First-principles data

According to r2SCAN+D3(BJ)-ATM, In substituting for Cd (site 2 of 2) in Cd2AlBiO6 [R3] (1 in 8) has a substitution energy E_sub of -1.05 eV.
At the HSE06 hybrid DFT level, a substitutional Te impurity at the I site (Te_I) (site 2 of 2) in ordered NaBr₀.₂I₀.₈ [I4/mmm] (sublattice concentration 1/12) shows a substitution energy E_sub of 2.44 eV.
At the OFR2 level, Ta substituting for Ti in SrTiO3 [Imma] (1 in 6) (remark: doubtful: it includes the strain energy of another functional's geometry) shows a substitution energy E_sub of 0.91 eV.
According to HSE06 hybrid DFT, a substitutional Mg impurity at the Ga site (Mg_Ga) (next to 4 Sb) in Ga₃AlAsSb₃ [Pmm2] (sublattice concentration 1/12) (remark: doubtful: it includes the strain energy of another functional's geometry) has a substitution energy E_sub of 0.72 eV.